{"formula": "V0.5Cr0.5B", "sg": "Cmcm, No. 63", "case": "randomly mixed alloy", "xc": "DFT-r2SCAN", "mean nearest-neighbor Cr–B bond distance [Å]": 2.20, "mean nearest-neighbor V–B bond distance [Å]": 2.22}